First-principles data

Q: What does HSE06 give for K4Mg4As2BiSb (space group I4mm)?
A: The density ρ is 3.402 g/cm^3, the mean NN distance is 3.053 Å, the a-axis length is 6.649 Å, the c-axis lattice parameter is 16.21 Å, the average distance between Bi and its 4 nearest neighbours is 2.940 Å and the average distance between Sb and its 4 nearest neighbours is 2.884 Å.